DFT results

compound	theory	Cl-Si bond length in the transition state (breaking bond) [angstrom]	magnitude of the TS imaginary frequency with the slab atoms held fixed [1/cm]	Bader charge on the adsorbate in the transition state (net) [e]	ZPVE correction to the forward barrier height [eV]
SiBrCl$_2$* → SiBrCl* + Cl* on the Si-terminated tetragonal WSi$_2$(112) surface	rev-vdW-DF2	2.58	20	-0.66	-0.02